Calculated properties

Compound & Space group & Case & Functional & Remark & Specific surface energy [J m⁻²] \\
\hline
Ti2Mn3Al(001) surface & C2/m & - & r2SCAN & - & 2.3 \\
Sc3Zr2Co4Pd6Al5 & I-4m2 & (001) surface & r2SCAN & - & 1.7 \\
Ba6Bi2O11 & P1 & (1-10) surface & r2SCAN & may be polar & 0.6 \\
Li4AsN3 & Ibca & (010) surface & r2SCAN & - & 1.1 \\
FeNi3Ge4(011) surface & Pm & - & PBEsol & - & 1.6 \\
YZrMn2C2(113) surface & P-4m2 & - & r²SCAN+rVV10 & - & 1.9 \\
NaCo3Ru4O12(301) surface & Im-3 & - & r2SCAN & - & 1.7 \\
CdHf2O5(110) surface & Cmcm & - & r2SCAN & - & 0.9 \\
TaMnAl(112) surface & Imma & - & r2SCAN & - & 2.4 \\
LaPd5(21-30) surface & P6/mmm & - & r2SCAN & - & 1.5 \\
Co15Ni2Pd & P-31m & (2-1-11) surface & r2SCAN & - & 2.4 \\
Li3Be2(PO4)F4(10-10) surface & R3 & - & r2SCAN & may be polar & 0.9 \\
Sc2RhSb(111) surface & Fm-3m & - & r2SCAN & perhaps lowered by a distortion & 0.5 \\
BaMn2N2(001) surface & I4/mmm & - & r2SCAN & - & 0.8 \\
Tc2OBr2Cl4(20-3) surface & C2/m & - & r²SCAN+rVV10 & - & 0.2 \\
Nb2Mn(101) surface & I4/mmm & spin polarization neglected & r2SCAN & - & 2.8 \\